DFT results

With r2SCAN+rVV10, we obtain for the reaction Ru(tmm)(CO)3 → Ru(tmm)(CO)2* + CO (Ru(tmm)(CO)3 = tricarbonyl(trimethylenemethane)ruthenium) at a full inhibitor layer of 2,2,6,6-tetramethyl-3,5-heptanedione (enol) (bound by Hthd + NH2* → C11H19O2* + NH3; 1.7 per nm²), less one molecule per cell, on a-Si$_{3}$N$_{4}$ with an areal density of 4.3 per nm² for NH$_{2}$ and 4.3 per nm² for NH (1.16 nm² supercell) (remark: not checked against measurements; its edge-sharing tetrahedra may be unusually reactive; one patch of a glass that a learned potential made; the reference layer relaxed to a lower form; the slab has a lower form) an E$_{TS}$ − E(separated reactants) of 1.14 eV, an activation energy from the adsorbed state of 1.91 eV, a TS energy on the inhibited surface relative to that on the uninhibited surface, each at its best site of 0.22 eV, a reaction energy from the separated reactants to the adsorbed products of 0.58 eV and a ΔE$_{r}$ for non-interacting reactants going to non-interacting products of 0.84 eV.
With HISS, we obtain for a near-interface arsenic vacancy at the Al$_{2}$O$_{3}$/In$_{0.5}$Ga$_{0.5}$As(001) interface with cation termination (site bound to 2 Ga and 2 In in In$_{0.5}$Ga$_{0.5}$As, 4.8 Å from interface 2, where its lower cation-terminated (001) face meets Al$_{2}$O$_{3}$) (remark: one site in one model; a metastable level in HSE06; the same calculation in HSE06 missed its lab check) a +3/+2 trap level above the In$_{0.5}$Ga$_{0.5}$As valence band edge of 0.30 eV.
With r²SCAN, we obtain for interstitial Re in diamond cubic Si in Fd-3m (net spin 0 μB at charge +1 and 1 μB at charge 0) (remark: such barriers missed their lab check, and real ones can be far lower) a Marcus-theory energy barrier to electron capture, initial charge +1 of 0.83 eV and a height of the crossing point above the initial-state minimum in the configuration coordinate diagram, hole capture at q = 0 of 2.27 eV.
Calculations on the reaction O-H* + WCl5 → O-WCl4* + HCl on a-Al$_{2}$O$_{3}$ with an OH site density of 7.2 sites/nm² (lateral cell area 1.11 nm², under 10 Pa of gas) with transition-state theory on r2SCAN+rVV10 (remark: this method missed its lab check on sticking probabilities; a lower path may exist; includes a surface proton's move; one patch of a glass that a learned potential made; the adsorbed molecule has a nearly broken bond; the slab has a lower form; with estimated vibrations) yield a log10 of the site-normalised net rate (s⁻¹) at 150 °C, parallel reactions not considered of 3.2, a log10 of the site-normalised net rate (s⁻¹) at 250 °C, parallel reactions not considered of 4.1, a log10 of the site-normalised net rate (s⁻¹) at 350 °C, parallel reactions not considered of 4.0 and a log10 of the site-normalised net rate (s⁻¹) at 450 °C, parallel reactions not considered of 4.0.
With r²SCAN, we obtain for an Ir atom inserted into amorphous TaB$_{2}$ (optimized from starting points in the largest free-volume pockets, avg. over sites) (remark: not checked against measurements; a learned potential made the glass) a solution energy with respect to elemental bulk Ir of 0.25 eV.
With rev-vdW-DF2, we obtain for Ir substituting for one Si atom in the outermost atomic layer of Si-terminated CoSi$_{2}$(111) (Ir does not stay on-site when relaxed) an Ir height above the topmost atoms of the clean surface of -2.11 angstrom, an off-site displacement of Ir of 2.11 angstrom, an Ir–Si NN distance of 2.46 angstrom, an Ir–Co NN distance of 2.60 angstrom, a net charge on iridium (Bader partitioning) of -1.17 e and a maximum host-atom displacement of 0.43 angstrom.
With r²SCAN, we obtain for C in Fd-3m, #227 (tensile loading in the [110] direction, uniaxial stress state) a Cauchy stress at 15% tensile strain of 106.9 GPa and a Cauchy stress at 17.5% tensile strain of 113.7 GPa.
Calculations on one Sc atom on free-standing monolayer 1T-ZrS2 with one S vacancy in the upper face (at the transition state for passing through) with r2SCAN+rVV10 yield a distortion energy of the sheet of 3.92 eV.